Simulation summary

transition-state theory on HSE06-D3(BJ)//r2SCAN+rVV10 run on hydroxylated m-HfO2(001) with 7.6 bridging OH groups per nm², reaction O-H* + Ti(OiPr)4 → O-Ti(OiPr)3* + iPrOH (first ligand exchange), in-plane supercell area 1.06 nm² (remark: r2SCAN+rVV10 missed its lab check on barriers; a lower path may exist; crowded by its periodic images) finished: base-10 logarithm of the rate constant (s⁻¹) at 100 °C, with the adsorbed state as the initial state = 7.9, base-10 logarithm of the rate constant (s⁻¹) at 200 °C, with the adsorbed state as the initial state = 9.0, base-10 logarithm of the rate constant (s⁻¹) at 300 °C, with the adsorbed state as the initial state = 9.7, base-10 logarithm of the rate constant (s⁻¹) at 400 °C, with the adsorbed state as the initial state = 10.1
transition-state theory on HSE06-D3(BJ)//r2SCAN+rVV10 run on adsorbate-free Ge(100) reconstructed p(2×2) with buckled dimers, reaction MoO2Cl2 → MoO2Cl* + Cl* (dissociative adsorption), in-plane supercell area 1.28 nm² (remark: r2SCAN+rVV10 missed its lab check on barriers) finished: base-10 logarithm of the rate constant (s⁻¹) at 100 °C, with the adsorbed state as the initial state = 9.7, base-10 logarithm of the rate constant (s⁻¹) at 200 °C, with the adsorbed state as the initial state = 10.4, base-10 logarithm of the rate constant (s⁻¹) at 300 °C, with the adsorbed state as the initial state = 10.8, base-10 logarithm of the rate constant (s⁻¹) at 400 °C, with the adsorbed state as the initial state = 11.1
transition-state theory on r2SCAN+rVV10 run on bare Pd(111) surface, etch step CCl4(g) → CCl3 (on 2 Pd) + Cl (on 3 Pd), where the CCl3 is held only through its Cl, with no bond from its C to the surface (CCl4 breaking its C-Cl bond), 1.05 nm² slab cell (remark: not checked against measurements; a barrierless path may exist; r2SCAN+rVV10's magnetism here may be an artefact) finished: base-10 logarithm of the forward rate constant in s⁻¹ at 25 °C, with the adsorbed state as the initial state = 10.6, base-10 logarithm of the forward rate constant in s⁻¹ at 250 °C, with the adsorbed state as the initial state = 11.5, base-10 logarithm of the forward rate constant in s⁻¹ at 600 °C, with the adsorbed state as the initial state = 11.9
transition-state theory on ωB97M-V//r2SCAN+rVV10 run on α-cristobalite SiO2(101) with 4.9 single silanols per nm², reaction O-Hf(NEt2)3* → O-Hf(NHEt)(NEt2)2* + CH2=CH2 (alkene elimination; following O-H* + Hf(NEt2)4 → O-Hf(NEt2)3* + HNEt2; the grafted Hf is bonded to one O and one OH of the surface), 1.63 nm² cell (remark: not checked against measurements) finished: log10(k/s⁻¹) from an intermediate at 100 °C = -23.6, log10(k/s⁻¹) from an intermediate at 200 °C = -15.8, log10(k/s⁻¹) from an intermediate at 300 °C = -10.7, log10(k/s⁻¹) from an intermediate at 400 °C = -7.1
transition-state theory on r2SCAN+rVV10 run on Si(111):Br with one Br per top Si, etch step (*Si)2SiBr2 → the surface without it + SiBr2(g) (SiBr2 leaving; once the site has reacted with 1 HBr), 1.15 nm² slab cell (remark: this method missed its lab check on barriers; includes the strain of a crowded layer; other bonds change too) finished: log10 of the barrier-crossing rate constant in s⁻¹ at 25 °C = -1.5, log10 of the barrier-crossing rate constant in s⁻¹ at 250 °C = 5.1, log10 of the barrier-crossing rate constant in s⁻¹ at 600 °C = 8.6
transition-state theory on ωB97M-V//r2SCAN+rVV10 run on otherwise H-covered 4H-SiC(000-1) with bilayer steps, reaction CH3* + H* → CH4(g) (recombinative desorption) at two neighbouring atoms of a step's edge (Si-CH3 and Si-H), 2.62 nm² cell (remark: r2SCAN+rVV10 missed its lab check on barriers; a spin crossing wasn't calculated; a state with two lone dangling bonds may have a lower, spin-polarized form) finished: log₁₀ of the first-order rate constant for barrier crossing at 1100 °C, in s⁻¹ = -0.2, log₁₀ of the first-order rate constant for barrier crossing at 1350 °C, in s⁻¹ = 1.9, log₁₀ of the first-order rate constant for barrier crossing at 1600 °C, in s⁻¹ = 3.5
transition-state theory on rev-vdW-DF2//r2SCAN+rVV10 run on clean Si(001)-2x1, one Sb in the nearest non-bonded like site of the top layer, reaction Si2H6(g) → Si2H5* + H* (dissociative adsorption) at the two atoms of one dimer (bare Si and bare Si), in-plane supercell area 2.36 nm² (remark: r2SCAN+rVV10 missed its lab check on barriers) finished: base-10 logarithm of the rate constant (s⁻¹) at 800 °C, with the adsorbed state as the initial state = 10.5, base-10 logarithm of the rate constant (s⁻¹) at 1000 °C, with the adsorbed state as the initial state = 10.6
transition-state theory on r2SCAN+rVV10 run on clean Si0.5Ge0.5(001)-2×1, strained to the lattice of Si (−2.0%), reaction SiH3CH3(g) → SiH2CH3* + H* (dissociative adsorption) at the two atoms of one dimer (bare Si and bare Si), 2.36 nm² cell (remark: this method missed its lab check on barriers; one random arrangement of the alloy) finished: base-10 logarithm of the rate constant (s⁻¹) at 800 °C, with the adsorbed state as the initial state = 10.6, base-10 logarithm of the rate constant (s⁻¹) at 1000 °C, with the adsorbed state as the initial state = 10.8
transition-state theory on HSE06-D3(BJ)//r2SCAN+rVV10 run on hydroxyl-terminated α-Al2O3(0001), 15.3 bridging OH per nm², reaction O-H* + AlH3(NEtMe2) → O-AlH2(NEtMe2)* + H2 (first ligand exchange), in-plane supercell area 1.37 nm² (remark: r2SCAN+rVV10 missed its lab check on barriers) finished: base-10 logarithm of the rate constant (s⁻¹) at 100 °C, with the adsorbed state as the initial state = 4.1, base-10 logarithm of the rate constant (s⁻¹) at 200 °C, with the adsorbed state as the initial state = 5.9, base-10 logarithm of the rate constant (s⁻¹) at 300 °C, with the adsorbed state as the initial state = 7.1, base-10 logarithm of the rate constant (s⁻¹) at 400 °C, with the adsorbed state as the initial state = 7.9
transition-state theory on rev-vdW-DF2//r2SCAN+rVV10 run on hydroxylated wurtzite ZnO(0001) with 5.6×10¹⁴ cm⁻² bridging OH groups, reaction O-H* + Sn(NMe2)4 → O-Sn(NMe2)3* + HNMe2 (first ligand exchange), in-plane supercell area 1.08 nm² (remark: r2SCAN+rVV10 missed its lab check on barriers; the polar slab has an unscreened field; the products lie above the transition state) finished: base-10 logarithm of the rate constant (s⁻¹) at 100 °C, with the adsorbed state as the initial state = 11.7, base-10 logarithm of the rate constant (s⁻¹) at 200 °C, with the adsorbed state as the initial state = 12.0
transition-state theory on rev-vdW-DF2//r2SCAN+rVV10 run on bare W(110) surface, reaction N2H4 → NH2* + NH2* (dissociative adsorption), in-plane supercell area 1.13 nm² (remark: r2SCAN+rVV10 missed its lab check on barriers) finished: base-10 logarithm of the rate constant (s⁻¹) at 100 °C, with the adsorbed state as the initial state = 11.1, base-10 logarithm of the rate constant (s⁻¹) at 200 °C, with the adsorbed state as the initial state = 11.6, base-10 logarithm of the rate constant (s⁻¹) at 300 °C, with the adsorbed state as the initial state = 11.9, base-10 logarithm of the rate constant (s⁻¹) at 400 °C, with the adsorbed state as the initial state = 12.2
transition-state theory on r2SCAN+rVV10 run on clean (0001)-oriented β-Si3N4 slab, etch step *NH2 + *NH → *N + NH3(g) (NH3 forming from NH2 and a neighbouring NH; once the site has reacted with 3 HCl), 1.50 nm² slab cell (remark: not checked against measurements; the initial surface may have a lower form; the products lie above the transition state; the surface is metastable, as it has a lower form) finished: log10 of the barrier-crossing rate constant in s⁻¹ at 25 °C = -3.4, log10 of the barrier-crossing rate constant in s⁻¹ at 250 °C = 3.8, log10 of the barrier-crossing rate constant in s⁻¹ at 600 °C = 7.6
transition-state theory on r2SCAN+rVV10 run on H-covered GaN(0001), with one Si atom in the nearest like top site that isn't bonded to the site, reaction H* + H* → H2(g) (recombinative desorption) at two neighbouring top atoms (Ga-H and Ga-H), 75% H coverage of the top-layer atoms, lateral cell area 1.05 nm² (remark: this method missed its lab check on barriers; the products lie above the transition state) finished: log₁₀ of the first-order rate constant for barrier crossing at 700 °C, in s⁻¹ = 2.7, log₁₀ of the first-order rate constant for barrier crossing at 900 °C, in s⁻¹ = 4.6, log₁₀ of the first-order rate constant for barrier crossing at 1100 °C, in s⁻¹ = 5.9
transition-state theory on RPBE//r2SCAN+rVV10 run on Ir(111) whose terrace holds 1.0 Br atoms per nm², etch step *Ir + *Br → IrBr(g) (the Ir is an adatom, and takes Br from the terrace), 1.02 nm² slab cell (remark: not checked against measurements; its electronic state is in doubt; the products lie above the transition state) finished: log10 of the barrier-crossing rate constant in s⁻¹ at 25 °C = 11.6, log10 of the barrier-crossing rate constant in s⁻¹ at 250 °C = 12.0, log10 of the barrier-crossing rate constant in s⁻¹ at 600 °C = 12.3
transition-state theory on RPBE//r2SCAN+rVV10 run on bare Mo(110), reaction CoCp(CO)2 → Co(C5H5)(CO)* + CO* (dissociative adsorption), 1.12 nm² cell (remark: r2SCAN+rVV10 missed its lab check on barriers) finished: base-10 logarithm of the rate constant (s⁻¹) at 100 °C, with the adsorbed state as the initial state = 11.7, base-10 logarithm of the rate constant (s⁻¹) at 200 °C, with the adsorbed state as the initial state = 12.0
transition-state theory on r2SCAN+rVV10 run on hydroxylated monoclinic ZrO2(-111), with 4.5 bridging OH per nm², reaction O-H* + O-Hf(NEtMe)3* → (O)2Hf(NEtMe)2* + HNEtMe (later ligand exchange; following O-H* + Hf(NEtMe)4 → O-Hf(NEtMe)3* + HNEtMe; the grafted Hf is bonded to two O of the surface), 1.33 nm² cell (remark: this method missed its lab check on barriers; the products lie above the transition state) finished: log₁₀ of the first-order rate constant for barrier crossing at 100 °C, in s⁻¹ = -0.6, log₁₀ of the first-order rate constant for barrier crossing at 200 °C, in s⁻¹ = 2.3, log₁₀ of the first-order rate constant for barrier crossing at 300 °C, in s⁻¹ = 4.2, log₁₀ of the first-order rate constant for barrier crossing at 400 °C, in s⁻¹ = 5.6
transition-state theory on rev-vdW-DF2//r2SCAN+rVV10 run on Ru(0001) with 4.0 F per nm² on its terrace, etch step *RuF4 + *F → RuF5(g) (the Ru is an adatom, and takes F from the terrace), 1.01 nm² cell (remark: not checked against measurements; its electronic state is in doubt; the products lie above the transition state) finished: log₁₀ k at 25 °C (k in s⁻¹, from the initial state) = 4.9, log₁₀ k at 250 °C (k in s⁻¹, from the initial state) = 8.2, log₁₀ k at 600 °C (k in s⁻¹, from the initial state) = 10.0
transition-state theory on r2SCAN+rVV10 run on RuAl(110) with a terrace Br coverage of 1.0 nm⁻², etch step *AlBr + *Br → AlBr2(g) (the Al is an adatom, and takes Br from the terrace), 1.00 nm² slab cell (remark: not checked against measurements; a higher saddle may lie on the way; its electronic state is in doubt; r2SCAN+rVV10's magnetism here may be an artefact; the products lie above the transition state) finished: log10 of the barrier-crossing rate constant in s⁻¹ at 25 °C = 4.0, log10 of the barrier-crossing rate constant in s⁻¹ at 250 °C = 7.5, log10 of the barrier-crossing rate constant in s⁻¹ at 600 °C = 9.4